Calculated properties

Compound	Space group	System	Functional	Remark	Result
amorphous 1:1:2 indium-gallium-zinc oxide	-	O atom (bonded to 1 Ga and 2 Zn; 3.89 Å from the defect) at interstitial H (charge -1; as a hydroxyl; nearest metals Zn at 2.5 Å, Ga at 2.5 Å, Zn at 2.6 Å, Ga at 2.7 Å and Zn at 2.8 Å)	HSE06 on r²SCAN geometries	such values missed their lab check; a learned potential made the glass; metals trap two of the electrons, and in HSE06 such forms are almost never as stable as charge +1; includes a lasting rearrangement of the glass	quadrupole coupling C_Q of ¹⁷O 4.43 MHz
gaseous Sc(SiH3)3	-	name: tris(silyl)scandium	binary-encounter-Bethe (BEB) theory on G0W0 levels//ωB97X-D3(BJ)	not checked against measurements	total electron-impact ionization cross section at 70 eV 19.1 Å²; total electron-impact ionization cross section at 100 eV 17.6 Å²; total electron-impact ionization cross section at 200 eV 12.9 Å²; total electron-impact ionization cross section at 500 eV 7.12 Å²; total electron-impact ionization cross section at 1000 eV 4.21 Å²
amorphous InGaO_x (In/Ga = 1/5)	-	Ga atom (bonded to 5 O; 3.62 Å from the defect) at an O vacancy holding two H (charge 0; as two H on metals; the missing O was bonded to 3 Ga; nearest metals Ga at 2.0 Å, Ga at 2.1 Å, Ga at 2.5 Å, Ga at 3.4 Å and In at 3.5 Å)	LAK on r²SCAN geometries	such values missed their lab check; a learned potential made the glass	quadrupole coupling C_Q of ⁷¹Ga 13.7 MHz
amorphous In-Zn oxide (In:Zn = 1:2)	-	O atom (bonded to 2 In and 2 Zn at 2.03 to 2.19 Å), defect-free, quenched sample 4	r²SCAN with semicore states	such values missed their lab check; a learned potential made the glass	quadrupole coupling C_Q of ¹⁷O -2.49 MHz
amorphous In-Zn oxide (In:Zn = 1:3)	-	In atom (with a share of the trapped electrons; neighbours O at 2.19, 2.22, 2.29 and 2.38 Å; nearest metal Zn at 2.82 Å; 2.88 Å from the defect) at interstitial H (charge -1; as a hydroxyl; nearest metals Zn at 2.4 Å, Zn at 2.7 Å, Zn at 2.7 Å, In at 2.8 Å and In at 2.9 Å)	HSE06 ΔSCF on r²SCAN geometries	not checked against measurements; a learned potential made the glass; it may ionize in a larger cell; metals trap two of the electrons, and in HSE06 such forms are almost never as stable as charge +1; includes a lasting rearrangement of the glass; without the cell's charged background, about 0.2 eV higher per unit of positive charge	core-level In 3d binding-energy shift (relative to its element's mean in the defect-free film) -0.88 eV
As-for-Si substitution at the (Si2O)≡Si• dangling-bond site near HfO2 on Si(001)	-	0.5 Å into the Si from interface 1, the upper (001) face of Si against HfO2	HISS	one site in one model; a metastable level in HSE06; the same calculation in HSE06 missed its lab check	transition level above valence band of Si (0/-1) 1.14 eV; transition level above valence band of Si (-1/-2) 1.21 eV
gaseous WCl5(OtBu)⁻	-	doublet, anion of: (tert-butoxo)pentachlorotungsten	ωB97X-D3(BJ)	-	Hirshfeld charge on the W atom 0.50 e; least positive Hirshfeld charge on one Cl atom -0.29 e; most positive Hirshfeld charge on one Cl atom -0.24 e; Hirshfeld charge on the tert-butoxo ligand -0.10 e; Hirshfeld spin population on the W atom 0.78; lowest Hirshfeld spin population on one Cl atom 0.00
parallel bilayer of GaSe-type AlSe on ZrS2 sliding from AbC AbbA to AbC BccB stacking	-	sites lettered from the bottom, anions in capitals, strained to a common lattice	HSE06-D3(BJ) on r²SCAN+rVV10 geometries	not checked against measurements	change in the electrostatic potential step (vacuum above minus below) -13.0 mV; switchable 2D polarization (half the magnitude of the change in the vertical dipole per area) 0.058 pC/m
reaction Ti(N(CH3)2)2Cl2* → Ti(N(CH3)2)Cl2* + N(CH3)2* on Si-terminated C49-TiSi2(021) (axes a < c < b)	-	-	rev-vdW-DF2	-	Ti-N distance in the transition state (breaking bond) 3.33 Å; magnitude of the transition state's imaginary frequency (rigid slab) 92 cm-1; net Bader charge on the adsorbate in the transition state -1.03 e; zero-point correction to the forward barrier -0.01 eV
oxidation by aqueous HO2⁻ of the Ge–Ge bond in germanium modeled as a GeH2(GeH3)–GeH3 cluster	-	1 further explicit water, etchant at 1 mol/L, one-step oxidation	ωB97M-V/SMD//B3LYP-D4	this method missed its lab check; with so few waters the barrier may be far off; ωB97M-V's barriers for Ge and SiGe are far above those from measured etch rates	Gibbs energy barrier at 25 °C (largest rise from the reactants or any minimum reached first) 112.8 kJ/mol; log10 of the Eyring rate per bond in s⁻¹ (25 °C, 1 mol/L of etchant) -7.0; log10 of the second-order Eyring rate constant per bond in L mol⁻¹ s⁻¹ (25 °C, dilute limit) -7.0
bixbyite In2O3	Ia-3	Au on In's site, S6-symmetric In site, neutral, 1e20 defects/cm³	PBEsol (partly with r²SCAN force constants) + T-matrix and Boltzmann transport	the same calculation in r2SCAN missed its lab check	mean phonon-defect scattering rate (0.5 THz) 0.042 ns⁻¹; mean phonon-defect scattering rate (1 THz) 0.61 ns⁻¹; mean phonon-defect scattering rate (1.5 THz) 3.3 ns⁻¹; mean phonon-defect scattering rate (2 THz) 14 ns⁻¹; mean phonon-defect scattering rate (3 THz) 42 ns⁻¹; mean phonon-defect scattering rate (4 THz) 53 ns⁻¹
HF-adsorbed aminated monoclinic HfO2(001) (3.8 HF/nm² on a surface with 3.8 bridging NH2/nm² and 3.8 bridging OH/nm²)	-	reaction HF(g) → HF(surface, split or whole), 1.05 nm² cell	RPBE//r²SCAN+rVV10	not checked against measurements; a rebuilt layer, which a real surface needn't reach; the starting surface has a lower form	mean reaction energy (from zero up to this coverage) -1.73 eV; mean reaction energy (from 1.9 per nm² up to this coverage) -1.32 eV
exchange reaction AlH2F(g) + BH3(g) → AlH3(g) + BH2F(g)	-	-	CCSD(T)//ωB97X-D3(BJ)	not checked against measurements	reaction enthalpy at 298 K 43.5 kJ/mol
Cu(111) surface carrying 18.2 adsorbed bromine atoms per nm², with no termination before adsorption	-	0.66 nm² cell	r²SCAN+rVV10	a lower structure may exist; a rebuilt layer, which a real surface needn't reach	mean Bader charge after the modification (surface Cu bonded to 2 Br of the added atoms) 0.31 e; mean length of the intact back bonds to Cu after the modification (surface Cu bonded to 2 Br of the added atoms) 2.546 Å
α-cristobalite SiO2(101) with 2.4 OSiMe3 and 2.4 OH per nm²	-	N atom (in a molecule with no bond to the surface; bonded to C and N; accepting an H bond from O) of intact adsorbed 1,2,4-triazole, coverage 0.61 per nm²	PBEsol ΔSCF on r²SCAN+rVV10 geometries	not checked against measurements; one of several forms of this termination	core-level N 1s binding-energy shift (relative to N bonded to C and N in gaseous triazole) -0.93 eV
reaction 4 Ru(Me-amd)2(CO)2(g) + 3 SiCl4(g) + 10 H2(g) → Ru4Si3(s) + 8 CH3NCCH2(g) + 4 C2H4(g) + 8 CO(g) + 12 HCl(g) + 8 NH3(g)	-	Me-amd: N,N'-dimethylacetamidinate	optB88-vdW//rev-vdW-DF2	this method missed its lab check, putting depositions too far uphill	electronic reaction energy 26.09 eV; reaction free energy with each gas at 1 bar (200 °C) 7.40 eV; reaction free energy with each gas at 1 bar (300 °C) 3.72 eV; reaction free energy with each gas at 1 bar (400 °C) 0.08 eV
an O vacancy near the interface of HfO2/SiO2 on Si(001) (model 2)	-	4.6 Å into the amorphous HfO2 from interface 3, the second interface of SiO2 with HfO2, at a site bonded to 3 Hf	HSE06	one site in one model	net spin moment (charge state +2) 0.00 μB; shortest distance across the vacancy, Hf-Hf (charge state +2) 3.81 Å
reactant complex of the gas-phase addition MoO2Cl2 + SiH3N(CH3)2 → MoO(N(CH3)2)(SiH3O)Cl2	-	singlet	PW6B95-D3(BJ)//ωB97X-D3(BJ)	not checked against measurements	enthalpy at 298 K relative to the separated reactants -59.6 kJ/mol
gaseous AlCl3(NHMe2)	-	name: trichloro(dimethylamine)aluminium	binary-encounter-Bethe (BEB) theory on G0W0 levels//ωB97X-D3(BJ)	this method missed its lab check	peak total electron-impact ionization cross section 21.1 Å²
isolated Ni adatom on Ir(111) under 1.5% biaxial tensile strain	-	-	PBEsol	not checked against measurements; functionals disagree on its spin	hopping diffusion barrier in the easiest direction 0.270 eV
the reaction Rh(hfac)(CO)2* → Rh(CF3C(O)CC(CF3)O)(CO)2* + H* on Rh(211) precovered with 5.6 CO per nm²	-	1.78 nm² cell, hfac: hexafluoroacetylacetonate	rev-vdW-DF2	this method missed its lab check on clean surfaces' barriers; it binds differently on the clean surface	energy of the transition state less that on the clean surface, both relative to the gas 1.13 eV
amorphous In-Ga-Zn oxide (In:Ga:Zn = 1:4:1)	-	O atom (bonded to 3 Ga; 3.65 Å from the defect) at an O vacancy (charge +2; the missing O was bonded to 2 Ga and 1 Zn; nearest metals Ga at 1.6 Å, Ga at 2.4 Å, Zn at 2.7 Å, Ga at 3.0 Å and Ga at 3.5 Å)	LAK on r²SCAN geometries	such values missed their lab check; a learned potential made the glass; includes a lasting rearrangement of the glass	quadrupole coupling C_Q of ¹⁷O 5.05 MHz
gas-phase dissociative ionization e⁻ + TeCl(OtBu) → Te(OtBu)⁺ + Cl + 2 e⁻	-	-	B2GP-PLYP-D3(BJ)//ωB97X-D3(BJ)	not checked against measurements	thermochemical threshold energy at 0 K 10.52 eV
gaseous bromine trifluoride (BrF3)	-	Br atom (bonded to 3 F), isolated molecule	all-electron r²SCAN ΔSCF on r²SCAN+rVV10 geometries	-	core-level Br 3d5/2 binding-energy shift (relative to Br bonded to H in gaseous HBr) 4.57 eV